{"compound": "Cd3Be2Se5", "space_group": "Imm2, #44", "method": "WC", "remark": "doubtful: it includes the strain energy of another functional's geometry", "energy of formation [eV per atom]": -0.6}
{"compound": "TaNbPt3", "space_group": "P4mm, #99", "method": "DFT (r2SCAN)", "energy of formation [eV per atom]": -0.7}
{"compound": "Sr2ScAgO6", "space_group": "Fm-3m", "method": "DFT-LDA", "remark": "doubtful: it includes the strain energy of another functional's geometry", "energy of formation [eV per atom]": -2.3}
{"compound": "Rb2CdGeSe4", "space_group": "C2, #5", "method": "DFT (r2SCAN)", "energy of formation [eV per atom]": -0.9}
{"compound": "RbIn2GaI4", "space_group": "P2/m, #10", "method": "PET-OMat-S (machine-learned potential)", "energy of formation [eV per atom]": -0.8}
{"compound": "Pb3CdS4", "space_group": "Amm2", "method": "hybrid DFT (HSE06)", "remark": "doubtful: it includes the strain energy of another functional's geometry", "energy of formation [eV per atom]": -0.5}
{"compound": "Nb5Fe4Au", "space_group": "P4/mmm, #123", "method": "DFT (r2SCAN)", "remark": "doubtful", "energy of formation [eV per atom]": 0.0}
{"compound": "Hf3B2", "space_group": "P4/mbm, #127", "method": "optB88-vdW", "remark": "doubtful: it includes the strain energy of another functional's geometry", "energy of formation [eV per atom]": -0.6}
{"compound": "C7H6Bi2", "space_group": "P2_1, #4", "method": "r2SCAN+rVV10", "remark": "doubtful: it includes the strain energy of another functional's geometry", "energy of formation [eV per atom]": 0.2}
{"compound": "Sc3Au2Ag", "space_group": "P4/mmm", "method": "DFT (r2SCAN)", "energy of formation [eV per atom]": -0.7}
{"compound": "Ag2HgGeSe3Te", "space_group": "Cm, #8", "method": "SG4", "energy of formation [eV per atom]": -0.1}
{"compound": "Gd4Fe3CoSi4", "space_group": "I-42m, #121", "method": "DFT (PBEsol)", "energy of formation [eV per atom]": -0.7}
{"compound": "UCo2Si2", "space_group": "P4/nmm, #129", "method": "PET-OMat-S (machine-learned potential)", "energy of formation [eV per atom]": -0.6}
{"compound": "LaIr2Al2", "space_group": "I4/mmm, #139", "method": "SevenNet-l3i5 (machine-learned potential)", "energy of formation [eV per atom]": -0.8}
{"compound": "Ca4RhGa3", "space_group": "Pmm2, #25", "method": "DFT (r2SCAN)", "energy of formation [eV per atom]": -0.5}
{"compound": "Ce4CuPt3In2", "space_group": "Amm2, #38", "method": "MS1", "energy of formation [eV per atom]": -0.8}
{"compound": "NbNi2Pt3Al2", "space_group": "P3m1, #156", "method": "MS-B86bl", "remark": "doubtful: it includes the strain energy of another functional's geometry", "energy of formation [eV per atom]": -0.6}
{"compound": "TiTcNiAl", "space_group": "F-43m, #216", "method": "PET-OMat-S (machine-learned potential)", "energy of formation [eV per atom]": -0.5}
{"compound": "Mg2B3", "space_group": "C2/m, #12", "method": "RPA@r2SCAN", "remark": "doubtful: the cell's symmetry or starting geometry may have kept it from a lower structure", "energy of formation [eV per atom]": 0.5}
{"compound": "Hf4B3C", "space_group": "Pm-3m, #221", "method": "BLYP", "remark": "doubtful: it includes the strain energy of another functional's geometry", "energy of formation [eV per atom]": -0.6}
{"compound": "GeSb2Se2Te2", "space_group": "R-3m, #166", "method": "DFT (PBEsol)", "energy of formation [eV per atom]": 0.0}
{"compound": "Fe6InSi", "space_group": "R-3m, #166", "system": "FM state", "method": "DFT (PBEsol)", "energy of formation [eV per atom]": -0.1}
{"compound": "BaSr3Ca4Bi4S2", "space_group": "Amm2, #38", "method": "BLYP", "remark": "doubtful: it includes the strain energy of another functional's geometry", "energy of formation [eV per atom]": -1.4}
{"compound": "CAl4Cl6O", "space_group": "R3m, #160", "method": "r2SCAN+D3(BJ)", "energy of formation [eV per atom]": -1.1}
{"compound": "LuWO4", "space_group": "I4_1/a, #88", "method": "DFT (r2SCAN)", "energy of formation [eV per atom]": -2.9}
{"compound": "tetragonal bilayer Ruddlesden–Popper La3Ni2O7", "method": "DFT (PBEsol)", "remark": "doubtful", "energy of formation [eV per atom]": -2.5}
{"compound": "Sr2In6Si", "space_group": "P-3m1, #164", "method": "hybrid DFT (HSE06)", "remark": "doubtful: it includes the strain energy of another functional's geometry", "energy of formation [eV per atom]": -0.3}
{"compound": "Y3PdLi2", "space_group": "P4/mmm, #123", "method": "DFT (PBEsol)", "energy of formation [eV per atom]": -0.2}
{"compound": "SnBr2O3S2", "space_group": "P3_121, #152", "method": "DFT-LDA", "energy of formation [eV per atom]": -1.0}
{"compound": "SrTlO6I", "space_group": "P312, #149", "method": "rSCAN", "energy of formation [eV per atom]": -1.3}
{"compound": "Ge4SeS3", "space_group": "P1, #1", "method": "r2SCAN+rVV10", "energy of formation [eV per atom]": -0.2}
{"compound": "Sc6CuTeSe", "space_group": "P-62m, #189", "method": "DFT (PBEsol)", "energy of formation [eV per atom]": -0.7}